Simulation summary

1. UZr2Se6 (P-31m): r2SCAN+rVV10 layer electron affinity 5.10 eV, layer thickness between outermost nuclei 3.10 Å, layer strain when freed 0.0 %, layer spacing in the crystal 6.16 Å, shortest contact between layers 3.71 Å
2. C14H12F2MnO6 (P21/c): r2SCAN+rVV10 layer electron affinity 2.92 eV, layer net moment 0.00 μB per formula unit, layer thickness between outermost nuclei 14.42 Å, layer spacing in the crystal 14.14 Å, shortest contact between layers 2.45 Å
3. Cd(H2PO4)2·2H2O (P21/c): r2SCAN+rVV10 layer electron affinity 1.78 eV, layer thickness between outermost nuclei 5.24 Å, layer spacing in the crystal 4.31 Å, shortest contact between layers 1.63 Å
4. Zn3(AsO4)2·8H2O (No. 12): r2SCAN+rVV10 layer electron affinity 2.39 eV, layer thickness between outermost nuclei 6.60 Å, layer spacing in the crystal 6.53 Å, shortest contact between layers 1.81 Å
5. In4Se3S (Pmn21): r2SCAN+rVV10 layer electron affinity 3.84 eV, layer thickness between outermost nuclei 6.68 Å, layer spacing in the crystal 9.81 Å, shortest contact between layers 3.80 Å
6. MoO2Cl2 (No. 25): r2SCAN+rVV10 layer electron affinity 6.44 eV, layer thickness between outermost nuclei 4.53 Å, layer spacing in the crystal 7.97 Å, shortest contact between layers 3.44 Å
7. PaBr3 (P-1): r2SCAN+rVV10 layer electron affinity 4.04 eV, layer net moment 2 μB per formula unit, layer thickness between outermost nuclei 3.68 Å, layer spacing in the crystal 6.67 Å, shortest contact between layers 3.76 Å
8. LiVI4 (No. 2): r2SCAN+U+rVV10 layer electron affinity 5.51 eV, layer net moment 2 μB per formula unit, layer thickness between outermost nuclei 3.23 Å, layer spacing in the crystal 6.68 Å, shortest contact between layers 4.09 Å